Calculated properties

compound; symmetry; system; method; remark; surface energy [J/m2]
TlSb₃S₅; P2₁/c, no. 14; (101̄) facet; r2SCAN+rVV10; -; 0.28
Mo₂Ta; P3̄m1, no. 164; (0001) facet; r2SCAN; -; 3.25
Gd₂Ge₂O₇; Fd3̄m, no. 227; (331) facet; r2SCAN; may be polar; 1.43
HgAl2Te4; I-4; (110) surface; r2SCAN+rVV10; may be polar; 0.55
YWB4; Cmmm; (021) surface; r2SCAN+rVV10; -; 3.08
Ti₂LiN₃; C2/m, no. 12; (131) facet; r2SCAN; -; 1.13
TiMnBi₂O₆; R3, no. 146; (101̄1) facet; r2SCAN; -; 0.85
Ni₂Fe; I4₁/amd, no. 141; (116) facet; r2SCAN; -; 2.22
Al₃Ni₂Ge; Pn3̄m, no. 224; (111) facet, without spin polarization; r2SCAN; -; 1.47
Zr₃Li₂NaSe₄S₂; Fddd, no. 70; (001) facet; r2SCAN; -; 0.44
CuPt₂Ba; R3̄m, no. 166; (101̄7) facet; r2SCAN; -; 0.96
Th3N4; I-43d; (411) surface; r2SCAN; -; 1.40
Au₂AgK₂; Immm, no. 71; (001) facet; PBEsol; -; 0.25
NiSmSrO₄; I4mm, no. 107; (103) facet; r2SCAN; -; 1.41
ReRuB; Cmmm; (111) surface; r2SCAN; perhaps lowered by a distortion; 1.01
LiGeNbO₅; Pnma, no. 62; (100) facet; r2SCAN+rVV10; -; 1.16
ZrSi₂; Cmcm, no. 63; (010) facet; r2SCAN; -; 1.84
CrYTeO₆; P3̄1c, no. 163; (0001) facet; r2SCAN+U; -; 1.51
Zn₂Pt₄TiHf; P4/mmm, no. 123; (113) facet; PBEsol; -; 1.93
BaKSb; F4̄3m, no. 216; (331) facet; r2SCAN; -; 0.36
D8m Mo₅Si₃; -; (110) facet; r2SCAN; -; 2.47
(C2H6)(CH4)(HCl)2(PBrF2); P-1; (10-1) surface; r2SCAN+rVV10; perhaps lowered by a distortion; 0.07
K₂Hf₃O₈; P2₁/m, no. 11; (001) facet; r2SCAN; -; 0.28
GeAs₄; R3̄m, no. 166; (112̄0) facet; r2SCAN+rVV10; -; 0.38
AgTiO₅As; Pna2₁, no. 33; (101) facet; r2SCAN+rVV10; may be polar; 1.01
ordered InSb₀.₅As₀.₅; P4̄m2, no. 115; (100) facet; r2SCAN+rVV10; -; 0.59
SnIn₂CdP₄; I4̄, no. 82; (121) facet; r2SCAN+rVV10; -; 0.87
Ga₂GeS; I4̄2d, no. 122; (102) facet; r2SCAN; -; 0.72
Tl3AsSe3; P213; (210) surface; r2SCAN+rVV10; -; 0.37
SiB₂C₄SOClF₂₇; P1, no. 1; (102) facet; r2SCAN+D4; -; 0.07
ordered ReSe₀.₅S₁.₅; P1̄, no. 2; (001) facet; r2SCAN+rVV10; -; 0.18
MnGe₃O₈; Cmmm, no. 65; (110) facet; r2SCAN; -; 1.25